First-principles data

Calculations on Ca2SiS4 [P21/m] (on the lattice of Sr2SiS4) with optB88-vdW yield a direction-averaged hole mass m_h (harmonic mean) of 0.851 m₀.
With MACE-MPA-0 (machine-learned potential), we obtain for HgCd3STe3 [R3m] (remark: without LO-TO splitting) a highest phonon wavenumber at q = 0 (without LO–TO splitting) of 242 cm^-1.
Calculations on La5PSb4 [I4/mmm] (+3.6% biaxial strain in the (001) plane) with r²SCAN yield an ε_⊥ (normal to the (001) plane) of -0.959 %.
Calculations on CrCoPt2 [P4/mmm] (+4.5% biaxial strain in the (001) plane, other dimensions held) with PBEsol (remark: doubtful) yield a net magnetization of 0.29 Bohr magnetons per atom.
With LDA, we obtain for Nb2SeS [Pmm2] (Pmm2 order with 25% unlike pairs) a density of states N(E) averaged over approximately E_F ± 0.4 eV of 0.674 states/eV per atom.
With PET-MAD-S 1.6 (machine-learned potential), we obtain for RbTlCu4Cl4I2 [Pm] a V/N of 26.6 Å³/atom.
Calculations on K2CaSnO4 [P2/m] with SevenNet-l3i5 (machine-learned potential) yield a Hill shear modulus of 43.99 GPa, a Hill-averaged Young's modulus of 110.4 GPa, a Poisson's ratio (Voigt–Reuss–Hill average) of 0.255, a longitudinal sound velocity v_l (polycrystalline) of 5.754 km/s, a v_t (polycrystal) of 3.301 km/s and a θ_D from elastic constants of 438.1 K.
Calculations on Tl3AsS3 [R3m] (+0.8% biaxial strain in the (0001) plane) with PBEsol yield a calculated band gap of 0.73 eV.
Calculations on Sc2Co3Si [P6_3/mmc] with PET-OMat-S (machine-learned potential) yield a B_0 of 148 GPa.
With PBEsol, we obtain for ReFe [Pmma] a V/N of 12.2 Å³/atom.
With r²SCAN, we obtain for Mn2Fe9Co [P-6m2] (remark: doubtful) a density of states N(E) averaged over approximately E_F ± 0.4 eV of 1.249 states/eV per atom.
With LDA+SOC, we obtain for rutile VO2 [P4_2/mnm] (+4.5% shear strain between [001] and [100]) a net magnetization of 0.30 Bohr magnetons per atom.
Calculations on MnPtS2 [R-3m] (spins alternating (11-20) planes) with r²SCAN yield a net magnetization of 0.00 Bohr magnetons per atom.
Calculations on PdPt5B2 [Immm] with HSE06 yield a ΔH_f of -0.29 eV/atom.
With LDA, we obtain for CuAu-ordered Ga2PAs [P-4m2] (+2% biaxial strain in the (001) plane, other dimensions held) an elastic strain energy of 9.279 meV per atom and a mean biaxial stress (tension positive) of 3.363 GPa.
With r2SCAN+SOC, we obtain for ordered LaGe0.25Si0.75 [Pmm2] (-1.5% biaxial strain in the (001) plane) a density of states N(E) averaged over approximately E_F ± 0.2 eV of 0.840 states/eV per atom.